First-principles data

With HSE06, we obtain for an O vacancy near the interface of amorphous Al2O3 on amorphous InGa3Zn2O8 (4.0 Å into the amorphous InGa3Zn2O8 from interface 1, at a site bonded to 2 Ga + 1 In) (remark: one site in one model; a metastable level; the glass itself may hold the carrier; this method missed its lab check) an E(+1/0) − E_V, with E_V of amorphous InGa3Zn2O8 of 2.14 eV, an E_C − E_t (+1/0, a-InGa3Zn2O8) of 0.72 eV, an E(+1/0) − E_V, with E_V of amorphous Al2O3 of 1.91 eV and an E_C − E_t (+1/0, a-Al2O3) of 3.53 eV. With r2SCAN, we obtain for interstitial H near the interface of amorphous HfO2 on amorphous InGa3Zn2O8 (3.8 Å into the amorphous HfO2 from interface 2, bonded to 1 O at charge +1, bonded to 3 Hf at charge -1) (remark: one site in one model; a metastable level in HSE06; includes a wider rearrangement of the stack; the same calculation in HSE06 missed its lab check) an E(0/-1) − E_V, with E_V of amorphous InGa3Zn2O8 of 1.10 eV.